First-principles data

La3 N3 Ni2 Si2 (I4/mmm)
functional: GGA-PBEsol
heat of formation: -1.2 eV atom⁻¹

Ag1 Cu4 Nd1 (F-43m)
functional: r²SCAN
heat of formation: -0.2 eV atom⁻¹

La8Sc7InO24 (P-1)
functional: HSE
heat of formation: -3.5 eV atom⁻¹

Be1 Mo1 Os1 (Ima2)
functional: r²SCAN
heat of formation: -0.2 eV atom⁻¹

Cd1 Cu2 Se2 Si1 Te2 (Fmm2)
functional: r²SCAN+rVV10
heat of formation: -0.3 eV atom⁻¹

Bi3 In1 S6 (P21/m), no spin
functional: r²SCAN+rVV10
heat of formation: -0.5 eV atom⁻¹

Mg4CdTe5 (I-4)
functional: r²SCAN+rVV10
heat of formation: -0.9 eV atom⁻¹

Ni1 Zr3 (Cmcm)
functional: r²SCAN
heat of formation: -0.2 eV atom⁻¹